{"formula": "amorphous In-Ga oxide (In:Ga = 1:2)", "case": "H atom (neighbours Ga at 1.63 Å (which has 4 O), Ga at 1.78 Å (4 O); nearest O at 2.32 and 2.35 Å) at interstitial H (charge -1; as H on metal; nearest metals Ga at 1.6 Å, Ga at 1.8 Å, Ga at 2.9 Å, Ga at 3.1 Å and In at 3.2 Å)", "xc": "HSE06 on r²SCAN geometries", "remark": "such values missed their lab check, which had only other elements; a learned potential made the glass; usually not the lowest form at this charge; includes a lasting rearrangement of the glass", "electric quadrupole coupling constant C_Q of the ²H nucleus [MHz]": 0.094, "asymmetry η_Q of the quadrupole coupling tensor": 0.08}
{"formula": "gaseous Cr(CO)4(CNMe)", "case": "name: tetracarbonyl(methyl isocyanide)chromium", "xc": "ωB97M-V//ωB97X-D3(BJ)", "remark": "the double hybrid and the other functionals disagree", "vertical ionization energy [eV]": 7.04}
{"formula": "BN", "sg": "F-43m, no. 216", "case": "Fe-on-B substitution, q = -2, 3 unpaired spins", "xc": "r2SCAN", "on-site IFC of Fe (isotropic) [eV/Å²]": 27.1}
{"formula": "beta-Ga2O3", "case": "Li-on-Ga substitution adjacent to a Si-on-Ga substitution, charge +1, spin 1, on the Ga site with 4 O at a mean 1.84 Å and the Ga site with 4 O at a mean 1.84 Å, about C1 symmetry, nucleus: O with 3 Ga at 1.85 to 2.00 Å, 4.93 Å from the atom with the most spin", "xc": "HSE06", "¹⁷O principal hyperfine coupling constant (smallest in magnitude) [MHz]": -4.83, "¹⁷O principal hyperfine coupling constant (middle by magnitude) [MHz]": -4.89, "principal component of A(¹⁷O) with the largest absolute value [MHz]": -38.6, "A_iso^core(¹⁷O) [MHz]": 9.48}
{"formula": "In-Zn-O in the amorphous phase (In:Zn at. ratio 1:2)", "case": "O atom (bonded to 3 In and 1 Zn; 3.29 Å from the defect) at an O vacancy holding one H (charge +1; as H on metal; the missing O was bonded to 1 In and 3 Zn; nearest metals Zn at 1.7 Å, In at 1.9 Å, Zn at 2.2 Å, Zn at 2.7 Å and In at 3.3 Å)", "xc": "r2SCAN", "remark": "such values missed their lab check; a learned potential made the glass", "¹⁷O quadrupole coupling constant (C_Q) [MHz]": -2.60, "asymmetry η_Q of the quadrupole coupling tensor": 0.81}
{"formula": "a-InGaZnO4 (cooling rate 3 K/ps)", "case": "O atom (neighbours Ga at 1.77 Å (which has 3 O), Ga at 1.83 Å (4 O), Zn at 2.08 Å (5 O); 3.12 Å from the defect) at an O vacancy (charge +2; the missing O was bonded to 1 In, 1 Ga and 1 Zn; nearest metals In at 2.1 Å, Ga at 2.4 Å, Zn at 2.7 Å, Ga at 3.6 Å and Ga at 3.7 Å), 1 eV line broadening, absolute energy scale set by the measured peak of ZnO", "xc": "r²SCAN with a full core hole", "remark": "such values missed their lab check; a learned potential made the glass; includes a lasting rearrangement of the glass", "photon energy of the 5th of 5 absorption maxima at the oxygen K edge [eV]": 545.8}
{"formula": "HfZrO4", "sg": "Pc, no. 7", "case": "Mg-on-Hf substitution adjacent to a Sr-on-Hf substitution, polar orthorhombic phase, alternating Hf/Zr (001) layers, charge state 0", "xc": "r2SCAN", "remark": "such values missed their lab check", "initial-state O 1s BE shift vs. pristine bulk (one atom, 1.6 Å from defect center) [eV]": 2.12, "initial-state O 1s BE shift vs. pristine bulk (one atom, 2.3 Å from defect center) [eV]": -0.49, "initial-state O 1s BE shift vs. pristine bulk (one atom, 2.4 Å from defect center) [eV]": -0.29, "O 1s binding energy shift from the defect-free crystal in the initial-state approximation, for one atom 2.6 Å from the defect centre (lower value of 2 site types at this distance) [eV]": -0.46, "O 1s BE shift vs. defect-free bulk in the initial-state approximation (single atom 2.6 Å from the defect centre, higher-valued of 2 environments at this distance) [eV]": -0.25, "initial-state O 1s BE shift vs. pristine bulk (one atom, 2.7 Å from defect center) [eV]": 3.18}
{"formula": "(01-12) surface of α-AlF3 at its pentacoordinate site", "case": "reaction Al(tfac)* + 2 F* → Al vacancy + AlF2(tfac)(g) (tfac = trifluoroacetylacetonate) at a top Al atom (originally bonded to 5 F), simulation cell with a 1.92 nm² cross-section parallel to the surface", "xc": "HSE06-D3(BJ)//r²SCAN+rVV10", "remark": "not checked against measurements", "ΔE_des of the etch product [eV]": 5.41}
{"formula": "porous low-k organosilicate glass (SiCOH) with two methyl groups per three Si atoms (simulated as Si27C18O45H54)", "case": "reaction Si-CH3 + CH3OH → Si-OCH3 + CH4 of one molecule with one Si-CH3 bond, one site picked for a low-lying product, d(Si–C) = 1.85 Å, attacked Si bound to 3 O + 1 C, leaving C to 3 H + 1 Si, ∠Si–C–X = 111°, 111°, 112°", "xc": "transition-state theory on r²SCAN+rVV10", "remark": "not checked against measurements; the glass is a bond-switching model; no tunnelling or back reaction", "log10 prefactor (s⁻¹, incl. ZPE term, 25 °C)": 13.0, "log10 of the rate constant in s⁻¹ from the pre-reaction complex at 400 °C": -4.7, "log₁₀ of the pseudo-first-order rate constant per bond in s⁻¹, in equilibrium with gas at 1 bar and 400 °C": -8.9, "log10 prefactor (s⁻¹, incl. ZPE term, 400 °C)": 11.8, "log10 of the rate constant in s⁻¹ from the pre-reaction complex at 900 °C": 2.0, "log₁₀ of the pseudo-first-order rate constant per bond in s⁻¹, in equilibrium with gas at 1 bar and 900 °C": -3.1}
{"formula": "amorphous Ga-Zn oxide (Ga:Zn = 5:1)", "case": "O atom (bonded to 3 Ga at 1.90 to 1.91 Å), defect-free, quenched sample 3", "xc": "r²SCAN with semicore states", "remark": "such values missed their lab check; a learned potential made the glass", "¹⁷O quadrupole coupling constant (C_Q) [MHz]": 5.31}
{"formula": "gaseous PdF(hfac)⁺", "case": "doublet, cation of: fluoro(hexafluoroacetylacetonato)palladium", "xc": "PBE0-D3(BJ)//ωB97X-D3(BJ)", "electronic spin-state splitting E_quartet − E_doublet [eV]": 0.39}
{"formula": "rutile SnO2", "sg": "P42/mnm", "case": "N on O's site next to Zn on Sn's site, charge +3, C1 symmetry, local vibrational mode: the 3rd highest of 3", "xc": "r2SCAN", "remark": "its lab check passed, but had no case like this; may lie within the host's longitudinal optical band", "ν_harm [cm-1]": 816, "localised-mode wavenumber in the harmonic approximation for ¹⁵N rather than ¹⁴N on the defect's N site [cm-1]": 812}
{"formula": "substitutional Sc at the Al site 2.1 Å below the Al/Co-terminated CoAl(110) surface", "xc": "BEEF-vdW on rescaled rev-vdW-DF2 geometries", "remark": "the same calculation in rev-vdW-DF2 missed its lab check on pure metals", "Sc-for-Al substitution energy vs. solid scandium and aluminum [eV]": 0.63, "ΔE_seg (this site minus the equivalent site at 4.1 Å depth) [eV]": -0.05}
{"formula": "C adatom on Ir(211) precovered with 3.7 CHC per nm²", "case": "1.09 nm² of surface per periodic cell", "xc": "RPBE//rev-vdW-DF2", "remark": "the same calculation in rev-vdW-DF2 missed its lab check on clean surfaces; the search may have missed a lower arrangement of the layer", "ΔE_form (ref. CH4(g) and H2(g)) [eV]": 2.05, "change in E_ads with respect to the pristine surface (positive = less strongly bound) [eV]": 0.47}
{"formula": "V2AlC", "sg": "P63/mmc", "case": "Ta migration by the vacancy mechanism, on Al's site, paired with a vacancy of Al", "xc": "r2SCAN", "m_Ta, lowest-energy state [μ_B]": 0, "relaxation volume in the lowest-energy state [Å^3]": 2.4, "shortest Ta-V distance in the lowest-energy state [Å]": 2.74, "shortest Ta-Al distance in the lowest-energy state [Å]": 2.88}
{"formula": "Bi3SbTe6", "sg": "R-3m, no. 166", "case": "As-on-Te substitution, chemically ordered alloy, 6c lattice site, 3-fold coordinated by Bi at an average of 3.07 Å, atoms exchanged with the pure elemental phases", "xc": "rev-vdW-DF2 with HSE06 band edges", "remark": "not checked against measurements", "defect formation energy at mid-gap [eV]": 0.59, "favored charge state for the Fermi level at the gap center [e]": -1}
{"formula": "Zn2SnO4 (P4122) with Cl on 1.56% of the O sites (7.7×10²⁰ cm⁻³)", "case": "periodic array of neutral dopants, site beside 3 Zn and 1 Sn, at the undoped r2SCAN lattice, no spin-orbit coupling", "xc": "LAK on r²SCAN geometries", "remark": "the same calculation in HSE06 missed its lab check", "theoretical E_g(charged) − E_g(neutral) for the undoped host with as many extra electrons in jellium [eV]": -0.004, "optical bandgap increase of the undoped host with as many excess electrons in a homogeneous neutralizing background [eV]": 0.940, "Drude effective mass of the pure host with as many conduction electrons on a homogeneous positive background [m0]": 0.399, "intraband plasma frequency of the pure host at equal electron doping with a homogeneous neutralizing background [eV]": 1.63}
{"formula": "gas-phase oxidative addition TaHCp2 + Si2H6 → TaH(SiH3)2Cp2", "xc": "r²SCAN-D4//ωB97X-D3(BJ)", "remark": "the same calculation in ωB97M-V missed its lab check on activation energies; spin-contaminated; strong spin-orbit coupling is left out", "activation enthalpy at 298 K relative to the separated reactants on the singlet surface [kJ/mol]": 28.1}
{"formula": "HCO on Mo(110) with 1.7 preadsorbed C6H6 per nm²", "case": "1.75 nm² of surface per periodic cell", "xc": "RPBE//rev-vdW-DF2", "remark": "the same calculation in rev-vdW-DF2 missed its lab check on clean surfaces; the clean surface's cell may differ in width", "change in E_ads with respect to the pristine surface (positive = less strongly bound) [eV]": 0.06}
{"formula": "gas-phase dissociative ionization e⁻ + SiCl2(NHtBu) → SiCl2⁺ + NHtBu + 2 e⁻", "xc": "CCSD(T)//ωB97X-D3(BJ)", "remark": "not checked against measurements", "0 K thermochemical threshold energy [eV]": 12.18}
{"formula": "Ga-Zn-O in the amorphous phase (Ga:Zn at. ratio 1:5)", "case": "O atom (bonded to 1 Ga and 3 Zn; 3.73 Å from the defect) at an O vacancy with one H 2.6 Å away (charge -1; as H on metal; the missing O was bonded to 1 Ga and 2 Zn; the metals nearest to the vacant site are Zn at 1.4 Å, Zn at 1.5 Å, Zn at 1.8 Å, Ga at 2.5 Å and Zn at 2.9 Å)", "xc": "HSE06 on r²SCAN geometries", "remark": "such values missed their lab check; a learned potential made the glass; it may ionize in a larger cell; metals trap two of the electrons, and in HSE06 such forms are almost never as stable as charge +1", "¹⁷O quadrupole coupling constant (C_Q) [MHz]": 3.13}
{"formula": "polar Pca2₁ orthorhombic Hf0.5Zr0.5O2", "case": "epitaxially strained to the (011) plane of the polar phase at +3% biaxial strain, in its own lowest-energy orientation, single Hf16Zr16O64 SQS", "xc": "r2SCAN", "remark": "not checked against measurements", "theoretical E_gap [eV]": 4.6}
{"formula": "3C-SiC:V (F-43m, [V] = 1.5×10²¹ cm⁻³, 3.12% of C sites)", "case": "non-SOC calculation, ordered array of charge-neutral dopants, undoped r2SCAN cell parameters, dopant point group 3m", "xc": "HSE06 on r²SCAN geometries", "remark": "not checked against measurements; one dopant per cell can't show mixed charge states", "free-carrier-to-dopant ratio n_free/N_dop (carriers in host bands)": 0.00}
{"formula": "gas-phase oxidative addition Ir(EtCp)(CO) + CH4 → IrH(EtCp)(CH3)(CO)", "xc": "ωB97M-V on a saddle from the learned potential OrbMol-v2", "remark": "not checked against measurements; DFT didn't confirm this saddle; strong spin-orbit coupling is left out", "TS electronic energy relative to the isolated reactants (singlet surface, step 2 of 2) [kJ/mol]": -64.9}
{"formula": "AlCl3(ads) on (Al,Ir)-terminated IrAl(110) with preadsorbed Al (3.9 nm⁻²)", "case": "1.02 nm² of surface per periodic cell", "xc": "RPBE//rev-vdW-DF2", "remark": "the same calculation in rev-vdW-DF2 missed its lab check on clean surfaces; it may split as it lands", "adsorption energy (negative values indicate binding) [eV]": -1.58, "change in E_ads with respect to the pristine surface (positive = less strongly bound) [eV]": -0.50}
{"formula": "hydroxylated monoclinic HfO2(001), with 7.6 bridging OH per nm²", "case": "Cl atom (bonded to Hf, and to Hf of the surface) of intact adsorbed HfCl4, coverage 0.95 per nm²", "xc": "PBEsol ΔSCF on r²SCAN+rVV10 geometries", "remark": "its lab check passed, but had no case like this; partly dissociated, with a bond stretched by over 18%", "E_B(Cl 2p3/2) (adsorbate-free surface E_vac = 0, calibrated to one experimental line) [eV]": 203.35}
{"formula": "thermal ALD of Ni2Al3 on Al-terminated Ni2Al3(10-11) from NiCp(NO), then AlI3, then H2", "case": "doses: 10 Pa for 2 s then 100 Pa for 10 s then 100 Pa for 10 s, with 5 s purges", "xc": "a mean-field microkinetic model on RPBE//rev-vdW-DF2 (worse than guessing on published processes)", "remark": "this model missed its lab check; growth from the precursor alone may be false; the model has no sink for the precursor's carbon, so any that stays limits growth; saturation is unsure, as dense layers rebuild the surface; no growth of Ni2Al3, with solid AlN favoured; that may be false, as this functional puts deposition too far uphill", "net Al gain per ALD cycle at a substrate temperature of 100 °C [atoms/nm²]": -0.033, "net Ni gain per ALD cycle at a substrate temperature of 100 °C [atoms/nm²]": -0.018}
{"formula": "1L WSe2 covered by amorphous HfO2", "case": "Hf atom (bonded to 4 O at 1.94 to 2.16 Å, 1 H at 2.17 Å and 1 Se at 3.26 Å; bonded to the added H; 1.5 Å into the amorphous HfO2 from the interface) at an O vacancy with added H (charge +1; 1.9 Å into the amorphous HfO2 from the interface) in a stack", "xc": "r²SCAN ΔSCF on HSE06+D3(BJ) geometries", "remark": "atoms' shifts narrowly missed their lab check; one small model of the interface; the frozen core made Hf's shifts 21% too large in test molecules", "Hf 4f chemical shift relative to the same atom in the absence of the defect [eV]": 0.31}
{"formula": "zinc-blende AlAs", "sg": "F-43m, no. 216", "case": "Be-on-Al substitution adjacent to a Be-on-Al substitution, ground-state configuration in each charge state", "xc": "r2SCAN", "remark": "the pair may not be bound; not checked against measurements", "minimum eigenvalue of the elastic dipole tensor P(q = -2), electron chemical potential at the VBM (positive for a defect that expands the host) [eV]": -9.7, "median eigenvalue of P_ij for q = -2 and E_F = E_v (positive = lattice expansion) [eV]": -9.6, "most positive principal value of the elastic dipole tensor for charge state -2, Fermi level pinned at the VBM (positive for an expansive defect) [eV]": -9.5}
{"formula": "Cl-doped 2H-MoSe2 (P63/mmc) with 1% of Se sites substituted (3.2×10²⁰ cm⁻³)", "case": "bulk, supercell with neutral dopants, fixed undoped r2SCAN+rVV10 lattice, Wyckoff site symmetry 3m, spin-orbit coupling omitted", "xc": "r²SCAN on r²SCAN+rVV10 geometries", "remark": "not checked against measurements; another form is close in energy, and other methods may prefer it", "E_F − E_C (rigid-band approximation, undoped host at the same electron concentration) [eV]": 0.083, "DOS at the Fermi level in the rigid-band approximation (undoped host, same electron density) [per eV per cm³]": 6.1e+21}
{"formula": "Re_3 on bare wz-ZnO(10-10)", "case": "most stable isomer lying flat on the surface", "xc": "r²SCAN+rVV10", "remark": "the flat form may be barely stable, or a saddle", "minimum Re-Re interatomic distance in the cluster [Å]": 2.20, "nearest-neighbor distance to a surface O atom [Å]": 1.98, "total Bader charge of the cluster [e]": 0.61, "Hirshfeld-partitioned net spin moment on the supported cluster [μ_B]": 3.0, "binding energy of the cluster to the surface, relative to the free cluster in the same frozen geometry (positive if bound) [eV]": 6.16}
{"formula": "amorphous In-Ga-Zn oxide (In:Ga:Zn = 1:1:2)", "case": "Zn atom (bonded to 4 O; 3.29 Å from the defect) at interstitial H (charge -1; as a hydroxyl; nearest metals Zn at 2.4 Å, Zn at 2.5 Å, Zn at 2.6 Å, Zn at 2.7 Å and In at 2.8 Å)", "xc": "r2SCAN", "remark": "not checked against measurements; a learned potential made the glass; it may ionize in a larger cell; metals trap two of the electrons, and in HSE06 such forms are almost never as stable as charge +1; without the cell's charged background, about 0.2 eV higher per unit of positive charge; with the core hole its sign may differ", "Zn 1s BE shift (initial state only) vs. mean Zn BE of the defect-free film [eV]": -0.10, "initial-state Zn 1s core-level binding energy shift relative to the same atom in the defect-free structure [eV]": 0.10}